Crystal  Space group  Case  Functional  Remark  Result
Pb3Si4C3  R3m  -  WC  doubtful  density of states within about 0.2 eV of the Fermi energy 0.257 states/eV per atom
Sn5SiGe6  P3m1  -3% biaxial strain in the (0001) plane, other dimensions held  r²SCAN  -  density of states within about 0.4 eV of the Fermi energy 0.066 states/eV per atom; strain-induced change in total energy 25.47 meV per atom; mean in-plane stress (negative in compression) -5.103 GPa
ScIn3AlN5  R3m  -  r²SCAN+D3(BJ)-ATM  doubtful  static k value 12.0
Nb8Re  I4/mmm, no. 139  12 GPa  r²SCAN+rVV10  -  density of states within about 0.2 eV of the Fermi energy 0.997 states/eV per atom